Calculated properties

Ni1 Pt6 Zn5 [Immm] was studied in r2SCAN, where its electrons per atom (filled shells, Ni 3d) equals 8.8, its band centre from the Fermi level (filled shells, Ni 3d) equals -1.82 eV, its electrons per atom (filled shells, Pt 5d) equals 9.3, its band centre from the Fermi level (filled shells, Pt 5d) equals -3.32 eV, its electrons per atom (filled shells, Zn 3d) equals 10 and its band centre from the Fermi level (filled shells, Zn 3d) equals -7.30 eV.
Within r2SCAN, Au2 Mg6 Pt1 [P6̄2m] is found to have a shear modulus of 26.8 GPa, a Young's modulus of 71.7 GPa, a Poisson ratio of 0.34, a density of 7.10 g/cm³, a hydrostatic bulk modulus of 73.7 GPa and a universal anisotropy index of 1.2.